First-principles data

DFT (r2SCAN) predicts that NPtTi₂ (space group Cmcm, No. 63) has a formation energy from the elements of -1.5 eV atom⁻¹.
r2SCAN+U gives AgMn₆O₂₄P₇ (space group P2₁/m, No. 11) a formation energy from the elements of -2.4 eV atom⁻¹.
DFT (r2SCAN) gives Cd₂O₃Rb₂ (space group P2₁/c, No. 14) a formation energy from the elements of -1.3 eV atom⁻¹.
DFT (r2SCAN) gives NbS (space group Fm-3m) (no spin) a formation energy from the elements of -0.6 eV atom⁻¹.